{"formula": "MgZn2Se3", "sg": "Cmc2_1, No. 36", "case": "temperature: 600, bands: hse06, carriers: electrons, doping: 19", "xc": "strained cells' levels (r2SCAN, without spin-orbit coupling)", "deformation potential Ξ of the conduction band [eV]": 5.5}